Calculated properties

| compound | system | theory | remark | γ_surf (mean of both faces, relative to the equally strained crystal) [J/m^2] | formation energy from unstrained monoclinic (P21/c) bulk [meV per cation] | relative energy of the identically strained bulk counterpart (unstrained monoclinic P21/c bulk taken as zero) [meV per cation] | absolute difference in E_vac between the top and bottom surfaces [eV] |
|---|---|---|---|---|---|---|---|
| slab model of the orthorhombic Pbcn HfO2 (100) surface (free-standing, 6 cation layers) | indexed on a 4.9 × 5.7 × 5.2 Å cell, at +3% biaxial strain, bare | r²SCAN+rVV10 | not checked against measurements | 2.05 | 830.7 | 158.1 | 0.00 |